According to r2SCAN, the 24 Ga atoms in InGaZnO4 (amorphous, low density, 5.53 g/cm³) (defect-free, quenched sample 3) (remark: such values missed their lab check; a learned potential made the glass) has an overall mean magnitude of the ⁷¹Ga NMR quadrupolar coupling C_Q of 16.0 MHz, a mean gallium-71 quadrupolar coupling magnitude C_Q for the 19 atoms with 4 oxygen nearest neighbours of 16.4 MHz and a mean gallium-71 quadrupolar coupling magnitude C_Q for the 5 atoms with 5 oxygen nearest neighbours of 14.6 MHz.
At the ωB97M-V/C-PCM//B3LYP-D4 level, the aqueous oxidation of the Si-C bond of Si(OSiH3)3-CH3 (a cluster model of a low-k organosilicate) by peracetic acid (3 further explicit waters, etchant at 1 mol/L, multistep oxidation) (remark: this method missed its lab check; the change with temperature is unreliable; probably too high, as this functional overestimates saddles with a long O-O bond) shows a log10 of the Eyring rate constant per bond (s⁻¹) at 80 °C and 1 M etchant of -15.7.
At the ωB97M-V//ωB97X-D3(BJ) level, gaseous NbFCl3⁺ (cation of: trichlorofluoroniobium) shows a ground-state spin multiplicity (2S + 1) of 1.
According to a collision-limit estimate on CCSD(T)//PBE0-D3(BJ), the gas-phase reaction Y(NH2)3 → Y(NH2)2 + NH2 (remark: not checked against measurements) has a log10 k∞ (s⁻¹), upper bound, 200 °C of -26.1, a log10 k∞ (s⁻¹), upper bound, 300 °C of -18.4 and a log10 k∞ (s⁻¹), upper bound, 400 °C of -12.9.
According to rev-vdW-DF2//r2SCAN+rVV10, the reaction [CH3S]* + HfCp(NMe2)3 → NMe2* + [CH3S]Hf(C5H5)(NMe2)2 (HfCp(NMe2)3 = (cyclopentadienyl)tris(dimethylamido)hafnium) at a full inhibitor layer of methanethiol (bound by MeSH + OH* → CH3S* + H2O; 3.3 per nm²) on amorphous HfO2 film surface with an areal OH density of 6.7/nm² (1.19 nm² cell) (remark: not checked against measurements; from a constrained structure, not a true saddle; one patch of a glass that a learned potential made; the true top may be higher) has an ETS − E(separated reactants) of -0.31 eV and a ΔE‡ (from the adsorbed state) of 0.57 eV.
According to LDA, wurtzite AlN alloyed with Mg and Ti at 25% and 25% of the cation sites, respectively (stress-free, one quasi-random Al24Mg12Ti12N48 cell) (remark: the same calculation in r2SCAN+rVV10 missed its lab check) has a thickness coupling coefficient kt² of 20.4 %.
At the harmonic transition-state theory on RPBE//rev-vdW-DF2 level, the reaction Ru(dmbd)(CO)3* → Ru(CO)3* + dmbd* on Ru(10-11) (dmbd: 2,3-dimethylbutadiene) (remark: it probably has a faster way to split; only an estimate, as no saddle converged) shows a log10 of the forward rate constant in s⁻¹ at 200 °C of 9.0, a log10 of the forward rate constant in s⁻¹ at 300 °C of 10.0, a log10 of the forward rate constant in s⁻¹ at 400 °C of 10.7 and a log10 of the reactive sticking probability at 300 °C of 0.0.
At the HISS level, a defect pair of a substitutional In impurity and a substitutional B impurity in c-silicon (net spin 1 μB at charge -1 and 0 μB at charge -2) (remark: the pair isn't bound at some charges; from an extrapolated curve; such barriers missed their lab check, and real ones can be far lower) shows a classical barrier for hole capture at charge state -2 (configuration-coordinate diagram) of 0.94 eV.
According to LAK + Boltzmann transport with a constant mean free path, HfRhSi (Pnma) (r2SCAN structure, axes b < a < c) (remark: not checked against measurements) has a [ρ(B) − ρ(0)]/ρ(0) (orbital, B ⊥ J, mean of three axes, Bλ = 100 T nm) of 1.1 %, a [ρ(B) − ρ(0)]/ρ(0) (orbital, B ⊥ J, mean of three axes, Bλ = 1000 T nm) of 32 %, an orbital Δρ/ρ (B ∥ I, three-axis average, Bℓ = 100 T nm) of 0.52 % and an orbital Δρ/ρ (B ∥ I, three-axis average, Bℓ = 1000 T nm) of 14 %.
At the ωB97M-V//ωB97X-D3(BJ) level, the gas-phase ion-pair formation e⁻ + AlH2(nPr) → AlH(nPr)⁺ + H⁻ + e⁻ (remark: not checked against measurements) shows a 0 K thermochemical limit for the reaction of 8.97 eV.
At the a collision-limit estimate on PBE0-D3(BJ) level, the gas-phase reaction Ge(acnac)2 → Ge(acnac) + acnac (acnac: 4-methylamino-3-penten-2-onato) (remark: not checked against measurements) shows a log10 k∞ (s⁻¹), upper bound, 200 °C of -10.2, a log10 k∞ (s⁻¹), upper bound, 300 °C of -4.7 and a log10 k∞ (s⁻¹), upper bound, 400 °C of -0.9.
At the transition-state theory on ωB97M-V//r2SCAN+rVV10 level, the reaction SiMe(NMe2)3 → SiC7H21N3(H)* (in which the surface's O-H bond parts, with what it took from the surface in brackets; SiMe(NMe2)3 = tris(dimethylamino)(methyl)silane) on amorphous SiO2 film surface with an areal OH density of 4.1/nm² (1.45 nm² cell, gas at 10 Pa) (remark: r2SCAN+rVV10 missed its lab check on sticking probabilities; one patch of a glass that a learned potential made; the adsorbed and transition states count from slightly different forms of the surface; the reference surface relaxed to a lower form; the slab has a lower form) shows an activation energy for reaction out of the adsorbed state from the Arrhenius equation at 250 °C of 0.26 eV, a log10 of the forward rate constant from the adsorbed state (s⁻¹) at 250 °C of 11.6 and a log10 of the forward turnover frequency in s⁻¹ at 250 °C, neglecting the reverse reaction of 4.2.
According to rev-vdW-DF2, the elementary step CH3CHCH* → CH3CCH* + H* over the silicon-terminated (021) facet of C49-phase TiSi2 (axis convention a < c < b) (remark: not checked against measurements) has a reaction energy for separately adsorbed reactants and products of 0.26 eV.
At the transition-state theory on rev-vdW-DF2//r2SCAN+rVV10 level, dicarbonyl(methylcyclopentadienyl)(nitrosyl)molybdenum adsorbed on a full inhibitor layer of bis(dimethylamino)dimethylsilane (bound by SiMe2(NMe2)2 → SiC4H12N* + C2H6N*; 1.1 per nm²), less one molecule per cell, on bare TiN(100) slab (1.78 nm² cell) (remark: not checked against measurements; its electronic state is in doubt; with estimated vibrations) shows an Arrhenius E_des for intact molecular desorption at 250 °C of 2.43 eV, a log10 of the molecular desorption rate constant in s⁻¹ at 150 °C of -8.5, a log10 of the molecular desorption rate constant in s⁻¹ at 250 °C of -2.9 and a log10 of the molecular desorption rate constant in s⁻¹ at 350 °C of 0.8.
At the harmonic transition-state theory on optB88-vdW//rev-vdW-DF2 level, *SiBr2CH3 → *CH3 + *SiBr2 on the Si-terminated (110) facet of Mo3Si (remark: the same calculation in rev-vdW-DF2 missed its lab check on barriers) shows a log10 of the forward rate constant in s⁻¹ at 200 °C of -1.3, a log10 of the forward rate constant in s⁻¹ at 300 °C of 1.1, a log10 of the forward rate constant in s⁻¹ at 400 °C of 2.8 and a base-10 logarithm of the per-site reverse rate constant in s⁻¹ at 300 °C and unit coverages of 4.1.
According to scalar-relativistic r2SCAN, an isolated neutral Ag–Hg atom pair (lowest electronic state found, the interaction energy over the bare nuclei's repulsion) (remark: not checked against measurements) has a screening function of the repulsive pair potential at 2.6 Å of -1.79e-05.
At the r2SCAN level, Te_Nb at the unstable stacking fault along the 1/2[1-11] slip path on (110) in Nb (niobium metal) (Im-3m) (remark: not checked against measurements) shows a segregation energy at the site closest to the fault plane (negative = bound) of -0.179 eV and a change in fault energy per 1% of sites, estimated for a dilute random solid solution of 6.7 mJ/m².
According to r2SCAN-D4//ωB97X-D3(BJ), the PdF2⁺ + F + 2e⁻ channel in electron ionization of gaseous PdF3 (remark: not checked against measurements; a ground state's spin is unsure) has a 0 K thermochemical limit for the reaction of 13.44 eV.
At the r2SCAN-D4/SMD//B3LYP-D4 level, the H3PO4 pathway for Si–O cleavage of the SiO_xN_y model cluster Si(NH2)2(OH)-OSiH3 in water (3 further explicit waters, etchant at 1 mol/L, associative path) (remark: this method missed its lab check) shows a ΔG of the reactant complex vs. separated reactants (25 °C) of -21.1 kJ mol⁻¹, a first transition-state Gibbs energy referenced to infinitely separated reactants (silicon–oxygen bond formation and 3 hydrogen transfers, 25 °C) of -6.5 kJ mol⁻¹, a Gibbs free energy at 25 °C of adduct intermediate Int1 referenced to the infinitely separated reactants of -39.5 kJ mol⁻¹, a relative Gibbs energy of TS2 (2 H transfers, 25 °C, separated reactants = 0) of -31.6 kJ mol⁻¹, a Gibbs energy ΔG of the 2nd intermediate (addition complex) relative to the infinitely separated reactants at 25 °C of -65.1 kJ mol⁻¹ and a ΔG(isolated reactants → TS3) at 25 °C with the Si-O bond forming in TS3 of -34.8 kJ mol⁻¹.
According to ωB97X-D3(BJ), the gas-phase insertion SiH(N(CH3)2)3 + SiH2 → CH3N(CH3)Si(N(CH3)2)(SiH3)N(CH3)CH3 has a Hirshfeld charge on the less positive Si at the reaction site in the product of 0.15 e and a Hirshfeld charge on the more positive Si at the reaction site in the product of 0.35 e.
At the ωB97M-V//ωB97X-D3(BJ) level, the gas-phase dissociative electron attachment e⁻ + Mo(NtBu)2Cl2 → Mo(NtBu)2Cl⁻ + Cl (remark: not checked against measurements; far from the other functionals) shows a 0 K thermochemical limit for the reaction of 2.36 eV.
At the RPBE//r2SCAN+rVV10 level, the reaction SiMe3(NMe2) → C5H14NSi* + H* (by C-H scission, with the H going to the surface's Cl; SiMe3(NMe2) = (dimethylamino)trimethylsilane) on Cu(100), with half a layer of Cl in fourfold hollows (c(2×2)) (1.01 nm² cell) (remark: not checked against measurements) shows a reaction energy to the adsorbed products relative to the separated reactants (annealed surface) of 1.32 eV.
At the optB88-vdW//rev-vdW-DF2 level, AlCl adsorbed on Rh(111) (1.01 nm² cell) (remark: not checked against measurements) shows an adsorption energy per adsorbate averaged over the adlayer, 1.0 per square nanometre, negative if bound of -3.29 eV, an adsorption energy per adsorbate averaged over the adlayer, 7.9 per square nanometre, negative if bound of -3.55 eV, an adsorption energy per adsorbate averaged over the adlayer, 8.9 per square nanometre, negative if bound of -3.40 eV and an adsorption energy per adsorbate averaged over the adlayer, 9.9 per square nanometre, negative if bound of -3.23 eV.
At the r2SCAN+rVV10 level, the reaction B-O + NH3 → B-NH2 + H-O of one molecule with one B-O bond in B-doped silica glass with B/Si = 4/15 (simulated as Si30B8O72) (at one 1.37 Å bond picked for a low product, with the attacked B bonded to 3 O, and the leaving O to 2 B at an angle of 130° to the bond, in the product) (remark: the glass is a bond-switching model) shows an attacked-B Bader charge of 2.38 e, a leaving O Bader charge of -1.46 e, a Bader charge on the N atom of the molecule of -1.64 e and a Bader charge on the transferred H atom of 0.65 e.
At the LDA on PBEsol geometries level, randomly placed Al vacancies in Al3Ir (P63/mmc) (6.2 per 100 lattice sites, or 8% of the Al sites) (remark: the perfect host distorts too) shows an electronic density of states at the Fermi energy, N(EF) of 0.19 states/(eV atom).
According to r2SCAN+rVV10, the etch step HF(g) → F (on 1 Ir) + H (on 1 O) (HF splitting its H-F bond, starting over Ir and O) on Ir(111), with a quarter layer of O in fcc hollows (2×2) (1.02 nm² cell) (remark: not checked against measurements) has an adsorption energy before reaction (negative if bound) of -0.39 eV and a reaction energy relative to the separated reactants of -0.51 eV.
At the ωB97X-D3(BJ) level, gaseous Ti(SiMe3)Cl3⁻ (doublet, anion of: trichloro(trimethylsilyl)titanium) shows a zero-point energy EZP of 3.114 eV.
At the r2SCAN level, a Zn atom (bonded to 4 O; 2.39 Å from the defect) at interstitial H (charge -1; as a hydroxyl; nearest metals Zn at 2.4 Å, Zn at 2.5 Å, In at 2.6 Å, Zn at 2.7 Å and In at 2.9 Å) in amorphous In-Zn oxide (In:Zn = 1:5) (remark: such values missed their lab check; a learned potential made the glass; it may ionize in a larger cell; metals trap two of the electrons, and in HSE06 such forms are almost never as stable as charge +1) shows a C_Q(⁶⁷Zn) of 15.6 MHz and a quadrupole asymmetry parameter η of 0.70.
At the ωB97X-D3(BJ) level, gaseous TaI3⁻ (quartet, anion of: tantalum triiodide) shows a zero-point energy EZP of 0.040 eV.
At the LC-ωPBE-D3(BJ)/SMD//B3LYP-D4 level, Ge–Ge bond scission by OH⁻ in water for the germanium model cluster GeH2(OH)–GeH3 (3 further explicit waters, etchant at 1 mol/L, associative path) (remark: this method missed its lab check; the change with temperature is unreliable; ωB97M-V's barriers for Ge and SiGe are far above those from measured etch rates) shows a log10 of the Eyring rate constant per bond (s⁻¹) at 80 °C and 1 M etchant of -1.6.
According to r2SCAN+rVV10, monoclinic ZrO2 (P21/c) alloyed with Si and Ce at 6.25% and 6.25% of the metal sites, respectively (stress-free, one quasi-random Zr28Si2Ce2O64 cell) (remark: not checked against measurements; the monoclinic phase is strongly distorted) has a K_VRH of 165 GPa and a Hill-averaged shear modulus of 78 GPa.
According to DD-PBE0 on HSE06 geometries, a vacancy of O in HfZrO4 (Pc) (polar orthorhombic phase, Hf and Zr in alternate (001) planes, charge +1, spin 1/2, on the O site with 1 Hf and 2 Zr at a mean 2.11 Å, about C1 symmetry, nucleus: Hf with 6 O at 2.03 to 2.18 Å, 3.92 Å from the atom with the most spin) (remark: the isotropic part lacks core polarization) has a ¹⁷⁷Hf Fermi contact hyperfine interaction of 86.8 MHz and a ¹⁷⁷Hf anisotropic hyperfine parameter b (A∥ = a + 2b) of 7.59 MHz.